Calculated properties

Ti3Zn2Ge (P4/mmm) was studied in r²SCAN, where its net magnetic moment μ equals 0.2 μB/atom.
Within GGA-PBEsol, Tb2MnCo3Si4 (C222) is found to have a net magnetic moment μ of 1.2 μB/atom.
2H-VTe2 (P63/mmc) was studied in r²SCAN+D3(BJ)+SOC, where its net magnetic moment μ equals 0.3 μB/atom.
Within r²SCAN, VRhSb (F-43m) (at 5 GPa) is found to have a net magnetic moment μ of 0.3 μB/atom.
PbMn2O6 (P-31m) was studied in SOGGA (remark: not the ground state), where its net magnetic moment μ equals 0.6 μB/atom.
Within optB86b-vdW, Sc3Co2Ga (P4/mmm) (-3.6% [001] uniaxial strain, lateral dimensions fixed) is found to have a net magnetic moment μ of 0.1 μB/atom.
Within GGA-PBEsol, FeNi2Te3 (R-3c) is found to have a net magnetic moment μ of 0.1 μB/atom.
Within HSE, Ca2VO3 (Immm) (uniaxially strained by -1.6% along [010]) is found to have a net magnetic moment μ of 0.0 μB/atom.
Ti2FeIr2PdAl2 (P-4m2) (+2% isotropic strain within the (001) plane) was studied in r²SCAN, where its net magnetic moment μ equals 0.1 μB/atom.
Within GGA-PBEsol, CsNdO2 (R-3m) (at 8 GPa) is found to have a net magnetic moment μ of 0.8 μB/atom.
MnFeSi8 (Cmmm) was studied in v2-sregTM, where its net magnetic moment μ equals 0.1 μB/atom.
Zr2CrMn2Fe (C2/m) was studied in r²SCAN (remark: doubtful), where its net magnetic moment μ equals 0.7 μB/atom.
ZrTiV2O8 (P1) was studied in MVS, where its net magnetic moment μ equals 0.2 μB/atom.
Within vdW-DF-C09, KOsF6 (R-3m) is found to have a net magnetic moment μ of 0.4 μB/atom.
Within r²SCAN+rVV10, MgCr2O5 (Cmcm) is found to have a net magnetic moment μ of 0.5 μB/atom.
GdCuOSe (P4/nmm) (uniaxially strained by +0.75% along [100]) was studied in PBEsol+SOC, where its net magnetic moment μ equals 1.7 μB/atom.
Co2RhAl3 (P4/mmm) was studied in mBEEF, where its net magnetic moment μ equals 0.1 μB/atom.
CoPd3 (I4/mmm) was studied in HSE, where its net magnetic moment μ equals 0.8 μB/atom. Experimentally, CoPd3 (phase not stated) has a saturation moment per atom of 0.85 μB (extrapolated to 0 K and infinite field, magnetic induction).
V3Mn2Co (P4/mmm) was studied in r²SCAN (remark: doubtful: the cell isn't fully relaxed), where its net magnetic moment μ equals 0.4 μB/atom.
Gd2O3 (R-3c) was studied in PBEsol+U, where its net magnetic moment μ equals 2.8 μB/atom.
Within TASK, CoPtF6 (R-3) is found to have a net magnetic moment μ of 0.4 μB/atom.
Within GGA-PBEsol, GdMoN3 (Cmcm) is found to have a net magnetic moment μ of 1.4 μB/atom.
Within BEEF-vdW, MnS2 (P-3m1) is found to have a net magnetic moment μ of 1.0 μB/atom.
Within BEEF-vdW, SrMoF6 (P312) is found to have a net magnetic moment μ of 0.2 μB/atom.
AgCuAsO4 (I-4) (under +3% shear between [100] and [001]) was studied in r²SCAN, where its net magnetic moment μ equals 0.1 μB/atom.
MnWF6 (R-3) was studied in MS-B86bl, where its net magnetic moment μ equals 0.4 μB/atom.
RhCo2Sn (P4/mmm) was studied in optB88-vdW, where its net magnetic moment μ equals 0.7 μB/atom.
Within GGA-PBEsol, Ta2Fe2Ir3Rh (Fmmm) is found to have a net magnetic moment μ of 0.3 μB/atom.
Fe4Co5 (I4/mmm) (on the lattice of Fe4Pd5) was studied in rVV10, where its net magnetic moment μ equals 2.1 μB/atom.
BaIr (R-3m) was studied in r²SCAN (remark: doubtful: the run may have ended in a false, metastable or unconverged electronic or spin state), where its net magnetic moment μ equals 0.4 μB/atom.
BaSrCo3O5 (Amm2) was studied in GGA-PBEsol, where its net magnetic moment μ equals 0.4 μB/atom.
MnCo2S4 (P-1) was studied in HSE (remark: not the ground state), where its net magnetic moment μ equals 0.0 μB/atom.